formula	case	theory	remark	stable charge across the gap of Si [e]
interstitial oxygen near the SiO2/Si(001) heterointerface	1.3 Å into the Si from interface 1, bonded to 2 Si at charge 0	r2SCAN meta-GGA	one site in one model; shallow levels aren't counted; the defect moves or rebonds away from this site	0.00